DFT results

When Zn2HgMgSe4 (I-42m, No. 121) is calculated with r2SCAN+rVV10, the theoretical smallest valence-to-conduction band separation at the same k-point is 1.43 eV. We ran HSE on Sr3MnTi2O9 (P4/mmm) and found that its theoretical smallest valence-to-conduction band separation at the same k-point is 1.71 eV. We ran HSE on Sc3AuO6 (P-1, No. 2) and found that its theoretical smallest valence-to-conduction band separation at the same k-point is 3.62 eV. When W2Zn2Li2O9 (P-3c1, No. 165) is calculated with HSE, the theoretical smallest valence-to-conduction band separation at the same k-point is 4.30 eV. We ran r²SCAN on SnSi7 (P-43m) and found that its theoretical smallest valence-to-conduction band separation at the same k-point is 0.38 eV and its theoretical SOC-corrected band gap is 0.33 eV. When double perovskite Ba2NaIO6 is calculated with HSE, the theoretical smallest valence-to-conduction band separation at the same k-point is 4.48 eV and the theoretical SOC-corrected band gap is 4.49 eV. We ran HSE06+D3 on AgIn3As2S2 (P-4m2) and found that its theoretical smallest valence-to-conduction band separation at the same k-point is 0.79 eV, its crystallographic density Dx is 5.42 g/cm³ and its E_hull (compound itself excluded from the hull) is 43 meV per atom. When Zn2GaPN4 (I-4) is calculated with HSE, the theoretical smallest valence-to-conduction band separation at the same k-point is 4.46 eV. When Cu2CdSiSe3S (Cm) is calculated with HSEsol, the theoretical smallest valence-to-conduction band separation at the same k-point is 1.71 eV, the theoretical SOC-corrected band gap is 1.66 eV, the crystallographic density Dx is 5.29 g/cm³ and the E_hull (compound itself excluded from the hull) is 5 meV per atom. We ran HSE on thortveitite-type Cd2As2O7 and found that its theoretical smallest valence-to-conduction band separation at the same k-point is 4.17 eV. When RuGd3O7 (Cmc2_1, No. 36) is calculated with HSE, the theoretical smallest valence-to-conduction band separation at the same k-point is 2.40 eV and the theoretical SOC-corrected band gap is 2.08 eV. We ran r²SCAN on Bi2Te2O5(TeO3)2 (P21/c) and found that its theoretical smallest valence-to-conduction band separation at the same k-point is 3.41 eV.